Computed values

## HgZnSe₂ in P4̄m2, No. 115, neutral selenium vacancy (V_Se), 32-atom cell, chemical potentials of the pure elements
r²SCAN results
formation energy E_f: 1.80 eV

## PdNb2S6 in C2/m, neutral Nb vacancy, 27-atom cell, from the pure elements
r²SCAN results
remark: doubtful: it includes the strain energy of another functional's geometry
formation energy E_f: 6.79 eV